| Formula | Space group | System | Method | Remark | Electron effective mass m* [m₀] |
|---|---|---|---|---|---|
| orthorhombic aluminum monoxide | Imm2, #44 | -3% biaxial strain parallel to (010) | r²SCAN | doubtful | 0.63 |
| orthorhombic Rb₄AuH₃ | Fmmm, #69 | - | r²SCAN | - | 0.40 |
| monoclinic Cs₂Cu₂Cd₂Se₃S | Cm, #8 | +2.25% uniaxial strain parallel to [100] | r²SCAN | - | 0.32 |
| monoclinic Cu₂MgGeS₂Te₂ | C2, #5 | - | PBEsol | - | 0.09 |